DFT results

| crystal | space group | functional | result |
|---|---|---|---|
| Sr2Ag | I4/mcm | r2SCAN | n(Ag 4d) per atom summed over filled states 9.9; centre of gravity of the occupied Ag 4d states with respect to the Fermi energy -4.89 eV |
| HfPdZn | P-62m | r2SCAN | n(Hf 5d) per atom summed over filled states 3.2; centre of gravity of the occupied Hf 5d states with respect to the Fermi energy -2.47 eV; n(Pd 4d) per atom summed over filled states 9.2; centre of gravity of the occupied Pd 4d states with respect to the Fermi energy -4.01 eV; n(Zn 3d) per atom summed over filled states 9.9; centre of gravity of the occupied Zn 3d states with respect to the Fermi energy -7.33 eV |
| Ca2CrNb2O8 | P-1 | r²SCAN+U | n(Cr 3d) per atom summed over filled states 4.3; chromium 3d band centre (filled states only, valence band top at zero) -1.39 eV; n(Nb 4d) per atom summed over filled states 2.6; niobium 4d band centre (filled states only, valence band top at zero) -5.48 eV; n(O 2p) per atom summed over filled states 5.0; oxygen 2p band centre (filled states only, valence band top at zero) -4.11 eV |
| Ni3CuGe | Cmcm | r2SCAN | n(Ge 4p) per atom summed over filled states 3.2; centre of gravity of the occupied Ge 4p states with respect to the Fermi energy -4.94 eV |
| Ba3Ir2Ga4 | C2/m | r2SCAN | n(Ga 4p) per atom summed over filled states 2.4; centre of gravity of the occupied Ga 4p states with respect to the Fermi energy -2.15 eV |
| Sr2Mg3Rh2 | C2/m | r2SCAN | n(Rh 4d) per atom summed over filled states 9.1; centre of gravity of the occupied Rh 4d states with respect to the Fermi energy -1.77 eV |
| C18H19NO | P-1 | r²SCAN+rVV10 | n(N 2p) per atom summed over filled states 3.2; nitrogen 2p band centre (filled states only, valence band top at zero) -4.47 eV |
| PdPS4 | P-1 | r²SCAN+rVV10 | n(Pd 4d) per atom summed over filled states 8.8; centre of gravity of the occupied Pd 4d states with respect to the Fermi energy -2.46 eV; n(P 3p) per atom summed over filled states 2.8; n(S 3p) per atom summed over filled states 4.4; centre of gravity of the occupied S 3p states with respect to the Fermi energy -2.77 eV |